DFT results

compound, symmetry, method, result
PuCu₂P₂, #164, r2SCAN, volume 17 Å³/atom
Mg2Pd3Ga9, C2/c, r2SCAN, nearest neighbours (Ga–Ga) 2.47 Å; nearest neighbours (Pd–Ga) 2.47 Å; nearest neighbours (Mg–Pd) 2.88 Å
tetragonal gamma-lithium aluminium oxide, -, r2SCAN, theoretical least direct gap 5.50 eV
Hg₃USe₂F₆, #12, r2SCAN+rVV10, mean electron mass 2.90 m_e
Ni₂PtSn, #225, r2SCAN, states at the Fermi level 0.55 per eV per atom
Zr4PtC2, Cmcm, r2SCAN, elastic constant (C11) 325 GPa; elastic constant (C12) 130 GPa; elastic constant (C13) 103 GPa; elastic constant (C22) 299 GPa; elastic constant (C23) 119 GPa; elastic constant (C33) 290 GPa
nickel(IV) oxide, #194, r2SCAN+U+rVV10, distance to the next valence band 0.13 eV
Ag2MgSiTe4, I-42m, r2SCAN+rVV10, hole mass (in the ab plane) 0.62 m_e; hole mass (along c) 0.58 m_e